First-principles data

Ca₃LaNi₈ (R3m), neutral calcium-site vacancy (next to 1 Ca, 3 La and 12 Ni), 36-atom cell | DFT (PBEsol) | density of states within about 0.4 eV of the Fermi level: 0.818 states/eV per atom
Sb₂Se₃ (P2₁/c) | rVV10 | lattice constant a: 4.286 Å | lattice constant b: 10.23 Å | lattice constant c: 14.04 Å | density: 5.425 g/cm³ | mean distance to the nearest neighbour: 2.671 Å | β of the conventional cell: 107.2 ° [measured: Sb2Se3 (Pnma): density 5.81 g/cm³ (300 K)]
CrCo₄Ga₃ (P4/mmm), tin on the gallium site (14-fold site), 8.33% Sn | DFT (r2SCAN) (remark: doubtful: the cells may be in different spin or electronic states, so their differences needn't come from the stated change) | density of states within about 0.4 eV of the Fermi level: 0.495 states/eV per atom | spin polarisation near the Fermi level: 35.89 % | net spin moment of the cell: 17.35 μB | largest spin moment on one atom: 1.925 μB
YbPdPb (P6̄2m), (101̄0) face, 6.8 Å film | hybrid DFT (HSE06) (remark: doubtful) | density of states within about 0.2 eV of the Fermi level: 0.492 states/eV per atom